Simulation summary

Co2AgTi (P-6m2, #187) by SevenNet-0 (machine-learned potential) → bulk modulus B_0 139 GPa
Sc2TaNbO8 (P2), -1.5% uniaxial strain along [001] by DFT-r2SCAN → strain energy per atom 1.902 meV/atom, uniaxial stress σ (positive in tension) -3.324 GPa
ordered Sn0.5Ge0.5O2 (Pmn2_1, #31) by HSEsol → calculated smallest direct gap 2.398 eV
MoW3S8 (Imm2), -1.6% biaxial strain in the (001) plane by PBE+D3(BJ) → hole eff. mass (directional harmonic avg.) 0.620 m0, strain energy per atom 5.042 meV/atom, average in-plane stress (σ_xx + σ_yy)/2 (tensile > 0) -2.849 GPa